Calculated properties

hexagonal Nb<sub>3</sub>Se<sub>4</sub> (10-10) on top of cubic Li<sub>2</sub>Se (110) by r²SCAN+rVV10 with HSE06 band edges (remark: this method failed a lab check: a barrier's change between two metals on one substrate) -> n-SBH 1.47 eV, p-SBH 2.21 eV
hexagonal SrPd<sub>5</sub> (0001) on top of orthorhombic PdF<sub>4</sub> (100) by r²SCAN+rVV10 with HSE06 band edges (remark: this method failed a lab check: a barrier's change between two metals on one substrate) -> n-SBH 1.26 eV, p-SBH 1.70 eV
cubic Ge (110)/tetragonal Si<sub>3</sub>Ge (112) [diamond structure (110)] heterojunction by r²SCAN+rVV10 with dielectric-dependent hybrid r²SCAN band edges (remark: not checked against measurements) -> valence band step from Si<sub>3</sub>Ge to Ge 0.59 eV, conduction band step from Si<sub>3</sub>Ge to Ge 0.41 eV
CuAu (101)/ζ-Fe2N-structured Mo<sub>2</sub>C (110) by r²SCAN+rVV10 -> work of separation (WoS) 3.23 J m⁻², work of adhesion (lesser of the work of separation and twice the metal surface energy) 2.81 J m⁻², contact angle (CA) 0 degrees, interface distance d<sub>int</sub> 1.83 angstrom
NiS<sub>2</sub> homobilayer by r²SCAN+rVV10 -> layer-breathing force constant per unit area (K<sub>z</sub>) 62.2 GPa/nm, k<sub>s</sub> 73.4 GPa/nm, z<sub>min</sub>(upper-layer nuclei) − z<sub>max</sub>(lower-layer nuclei) 2.311 angstrom
film of hexagonal NbN (10-10) on rhombohedral NaInSe<sub>2</sub> (10-14) by r²SCAN+rVV10 -> minimum interfacial distance 3.24 angstrom, interface dipole potential 0.64 eV
Cu (110)/1L-arsenene by r²SCAN+rVV10 with HSE06 band edges (remark: this method failed a lab check: a barrier's change between two contacts, against spectra) -> n-SBH 0.591 eV, p-SBH 1.514 eV
interface between Fe<sub>3</sub>Cu and a-SiO<sub>2</sub> by r²SCAN with HSE06 band edges (remark: a learned potential made the glass; doubtful) -> p-SBH 5.152 eV
hexagonal TaB<sub>2</sub> (10-11) on top of trigonal La<sub>2</sub>O<sub>3</sub> (01-11) by r²SCAN+rVV10 with HSE06 band edges (remark: this method failed a lab check: a barrier's change between two metals on one substrate) -> n-SBH 2.02 eV, p-SBH 3.26 eV
film of bcc Nb (110) on monoclinic Y<sub>2</sub>GeO<sub>5</sub> (20-1) by r²SCAN+rVV10 -> minimum interfacial distance 2.00 angstrom, interface dipole potential 1.40 eV
film of hexagonal Cd (0001) on cubic ScPtSb (110) by r²SCAN+rVV10 (remark: this method failed a lab check: work of separation) -> work of interfacial separation 1.30 J m⁻²
junction between PbZr<sub>x</sub>Hf<sub>1−x</sub>O<sub>3</sub> (x = 0.75) and BiScO<sub>3</sub>, strained to BiScO<sub>3</sub> (001) by a dielectric-dependent hybrid+SOC (remark: this method failed a lab check: barrier for electrons) -> conduction band step from PbZr<sub>0.75</sub>Hf<sub>0.25</sub>O<sub>3</sub> to BiScO<sub>3</sub> 0.664 eV
tetragonal CdSnP<sub>2</sub> (100)/zinc-blende BeTe (100) heterojunction, coincidence cell 2 by hybrid DFT (HSE06) (remark: not checked against measurements) -> valence band step from BeTe to CdSnP<sub>2</sub> -0.59 eV, conduction band step from BeTe to CdSnP<sub>2</sub> -1.76 eV
P-4m2 InGaP2(100) [zincblende (110)] on P63/m Si3N4(10-10) by r²SCAN+rVV10 -> work of interfacial separation 1.71 J m⁻², minimum interfacial distance 1.88 angstrom, interface dipole potential -1.21 eV
HfN on ZnO(10-10) by DFT (r2SCAN) -> interfacial energy γ -1.41 J m⁻²
crystalline OsPt on amorphous HfO2 by DFT (r2SCAN) (remark: a learned potential made the glass; this method failed its lab check) -> effective workfunction Φ<sub>eff</sub> 5.015 eV
a-Sn<sub>0.8</sub>B<sub>0.2</sub>O<sub>1.38</sub>N<sub>0.35</sub>/4H-SiC heterojunction by DFT (r2SCAN) (remark: a learned potential made the glass) -> gate insulator density ρ<sub>ins</sub> 5.535 g/cm3
Fm-3m SrSe(100) on I4/mmm Sr3Ti2O7(001) by r²SCAN+rVV10 with HSE06 band edges -> valence band step from Sr<sub>3</sub>Ti<sub>2</sub>O<sub>7</sub> to SrSe 0.48 eV, conduction band step from Sr<sub>3</sub>Ti<sub>2</sub>O<sub>7</sub> to SrSe -0.03 eV
tetragonal Ga<sub>2</sub>AsP (100) [zincblende (110)]/tetragonal SnO (001) heterojunction by r²SCAN+rVV10 with HSE06 band edges -> valence band step from SnO to Ga<sub>2</sub>AsP -0.18 eV, conduction band step from SnO to Ga<sub>2</sub>AsP 1.33 eV
film of tetragonal Zr<sub>3</sub>GeO<sub>8</sub> (103) on cubic NiAl (110) by r²SCAN+rVV10 (remark: this method missed its lab check) -> total (electronic + ionic) dielectric constant of the film's bulk phase along the interface normal 19.2, bulk ε<sub>∞</sub>,zz of the film material (z along the film normal) 4.68
a-SiO<sub>2</sub>/largely crystalline HfO<sub>2</sub> with a mixed ScO_x–SrO_x layer (50% Sc, 50% Sr) by r²SCAN with HSE06's opening (remark: a learned potential made the glass) -> computed slab energy gap (E<sub>c</sub> − E<sub>v</sub>) 4.896 eV
AuCu/Si (110) contact by r²SCAN with HSE06 band edges (remark: this method failed its lab check) -> n-SBH 0.62 eV, p-SBH 0.50 eV
Ru<sub>2</sub>Si/Si (110) contact, with Hf segregated at the interface by r²SCAN with HSE06 band edges (remark: this method failed its lab check) -> n-SBH 0.48 eV, p-SBH 0.64 eV
Mo<sub>2</sub>B/Si (100) contact by r²SCAN with HSE06 band edges (remark: this method failed its lab check) -> n-SBH 0.45 eV, p-SBH 0.67 eV
W (110)/rock salt-structured NaF (001) by r²SCAN+rVV10 -> interface distance d<sub>int</sub> 2.40 angstrom
PtBi/6H-SiC (000-1) contact by r²SCAN with HSE06 band edges (remark: this method failed its lab check) -> n-SBH 1.12 eV, p-SBH 1.79 eV
interface between largely disordered Hf<sub>3</sub>Be and a-HfO<sub>2</sub>, with 7 interfacial O atoms per nm² by DFT (r2SCAN) (remark: a learned potential made the glass; this method failed its lab check) -> effective workfunction Φ<sub>eff</sub> 3.522 eV
film of bcc Ta (110) on hexagonal Zr (0001) by r²SCAN+rVV10 -> work of interfacial separation 4.17 J m⁻², minimum interfacial distance 2.74 angstrom, work function of Ta minus that of Zr 0.56 eV
a-B<sub>0.5</sub>Si<sub>0.5</sub>O<sub>0.7</sub>N<sub>0.7</sub>/GaN heterojunction by DFT (r2SCAN) (remark: a learned potential made the glass) -> gate insulator density ρ<sub>ins</sub> 2.178 g/cm3, optical dielectric constant of the insulator 2.746
rhombohedral Bi (01-12) on top of orthorhombic Li<sub>2</sub>PdO<sub>2</sub> (011) by r²SCAN+rVV10 with HSE06 band edges (remark: this method failed a lab check: a barrier's change between two metals on one substrate) -> n-SBH 1.48 eV, p-SBH 1.77 eV
film of perovskite Ti<sub>3</sub>AlC (100) on zinc-blende AlSb (110) by r²SCAN+rVV10 -> minimum interfacial distance 1.93 angstrom, interface dipole potential 0.28 eV
film of tetragonal InGaSb<sub>2</sub> (001) [zincblende (100)] on trigonal Te (10-10) by r²SCAN+rVV10 -> work of interfacial separation 0.44 J m⁻², minimum interfacial distance 2.86 angstrom, interface dipole potential -0.18 eV